Crystal  System  Functional  Electronic density of states near the Fermi level (within about 0.2 eV) [states/eV per atom]  Maximum local spin moment [Bohr magnetons]
L21 MnPd2In  (110) face, film thickness 8.9 Å  AM05  0.536  4.214